Calculated properties

Calculations on LaAg<sub>2</sub>SnGe (lanthanum silver tin germanide) [No. 107] with DFT (r2SCAN) yield an electronic DOS in a window of about ±0.4 eV centered on the Fermi energy of 0.260 states/eV per atom.

Calculations on HfZrSn2S8 [C2/m] with optB88-vdW (remark: doubtful: the gap is so narrow that the bands may be inverted) yield a harmonic average of the effective mass of holes over crystal directions of 0.697 m_e.